Simulation summary

crystal	symmetry	system	theory	remark	result
(11-20)-oriented ordered SrMg0.5Zn0.5 surface	R3m	t_film = 9.5 Å	r²SCAN	-	E_vac − EF 2.9 eV
Al2Ru3B2	Cmmm	Si atom occupying an Al lattice site (SiAl), 1 of 10 replaced	MS-B86bl	-	electronic density of states near the Fermi level (within about 0.4 eV) 0.389 states/eV per atom
PuBi	Fm-3m	Y substituting for Pu, 1 in 16	LDA	doubtful: it includes the strain energy of another functional's geometry	substitution energy -1.4 eV
Ga7P4As2Sb	R3m	-	CAM-B3LYP	-	calculated width of the largest electronic gap close to EF 3.070 eV; calculated energy gap between occupied and unoccupied states 3.070 eV
PdIrSi2	Pmc21	-	optB88-vdW	doubtful: it includes the strain energy of another functional's geometry	formation enthalpy -0.5 eV/atom
CoTiSi	P-62m	Ag atom occupying a Si lattice site (AgSi) (next to 3 Co and 6 Ti), 1 of 9 replaced	HSE06	doubtful: the average over energy may be far from the value at the Fermi level itself, and can even change the other way	electronic density of states near the Fermi level (within about 0.4 eV) 0.290 states/eV per atom
(10-10)-oriented AlMgCa surface	P-62m	t_film = 20.3 Å	HSE03	-	calculated band gap Eg 0.0 eV
(101)-oriented Pd2Sc3 surface	P4/mmm	t_film = 12.8 Å	PBEsol	-	surface energy γ 1.6 J/m2
MnAg3S4	I-42m	-	PBEsol	-	elastic stiffness coefficient c13 66.13 GPa; elastic stiffness coefficient c33 75.42 GPa; elastic stiffness coefficient c44 12.66 GPa; highest spin magnetic moment among all atomic sites 1.891 Bohr magnetons; Poisson's ratio (Hill) 0.428; vL (polycrystal) 4.120 km s⁻¹
WCa3O6	R-3	Br atom occupying an O lattice site (BrO) (site 2 of 2), 1 of 24 replaced	HSE06	-	cell parameter a 9.446 Å; lattice parameter c 11.12 Å; average distance from the dopant site to its nearest neighbor 2.758 Å; lattice volume change on a per-atom basis 3.007 %
La2MgGeO6	R-3	Nb atom occupying a Ge lattice site (NbGe), 1 of 4 replaced	RS-DDH	-	calculated width of the largest electronic gap close to EF 3.458 eV; calculated energy gap between occupied and unoccupied states 2.604 eV; net spin magnetization integrated over the cell 1 Bohr magnetons; highest spin magnetic moment among all atomic sites 0.488 Bohr magnetons
GaLaSrO4	I4mm	-	PBEsol	-	formation enthalpy -2.8 eV/atom
SnPb4S4Se	Cm	neutral S vacancy (VS) (site 1 of 4), 30 atoms per supercell	r2SCAN0	-	calculated width of the largest electronic gap close to EF 1.349 eV; calculated energy gap between occupied and unoccupied states 1.349 eV
Mg2CaSbAs	P3m1	-	r2SCANh	-	calculated band gap Eg 1.8 eV
Mg2Sc2Ir4B	I4/mmm	(101) surface, 14.0 Å film	HSE12s	-	calculated band gap Eg 0.0 eV
HfMnAs2	P-3m1	neutral interstitial C atom (C_i), 32 atoms per supercell	PBEsol+DMFT	-	highest long-lived on-site d-electron moment in the paramagnetic (PM) phase 3.763 Bohr magnetons; maximum short-time (τ = 0) d-shell moment 3.888 Bohr magnetons